First-principles data

Q: What does DFT-PBEsol give for the (1 0 0) Ag2GeS2Te surface in Imm2, #44 (4.1 Å slab)?
A: The surface energy γ is 0.27 J m⁻².

Task: estimate the DFT-HSE06 result for a substitutional Ag impurity at the Ni site (site 3 of 3) in Co3Pd2Ni3 in P3m1, #156 (16.7% Ag doping) (remark: doubtful: the cell isn't fully relaxed).
Answer: D(E) averaged from about 0.4 eV below to about 0.4 eV above E_F 0.391 states/eV per atom, spin polarization near the Fermi level -37.06 %, total magnetization of the cell 17.5 μB and maximum site-projected spin moment 2.239 μB

Q: What does SevenNet-l3i5 (machine-learned potential) give for the (11-20) CrRu3 surface in P-6m2, #187 (6.7 Å slab)?
A: The surface energy γ is 2.48 J m⁻².

Task: estimate the DFT-PBEsol result for a substitutional Mn impurity at the Al site in Pd2Al in Pnma, #62 (site fraction 1/8).
Answer: substitution energy E_sub 2.04 eV